DFT results

crystal, system, theory, remark, result
Al2O3 (amorphous) contacted on both sides by TiN(001), O atom (bonded to 3 Al at 1.77 to 1.88 Å; 2.4 Å from the defect's centre; 3.7 Å into the amorphous Al2O3 from the electrode's outer plane) at an O vacancy (2.2 Å into the amorphous Al2O3 from the electrode's outer plane) in a stack, PBEsol ΔSCF on r2SCAN geometries, "atoms' shifts narrowly missed their lab check; one small model of the interface; the stack has a lower, rebuilt form", "EB(O 1s, with defect) − EB(O 1s, same atom without defect) -0.07 eV; initial-state contribution to the O 1s core-level shift relative to the same atom without the defect 0.26 eV; final-state contribution to the O 1s core-level shift relative to the same atom without the defect -0.33 eV"
the intermediate in the aqueous cleavage of the Si-O bond of Si(CH2CH2CF3)(CH3)2-OSiH3 (a cluster model of a silylated oxide or low-k film) by HF2⁻, "3 further explicit waters, etchant at 1 mol/L, associative path; at this point: adduct", B3LYP-D4/C-PCM, -, Si(central)–O(leaving) bond length 1.917 Å; Si–F distance to the incoming group 1.899 Å; new bond–leaving group bond angle 178 deg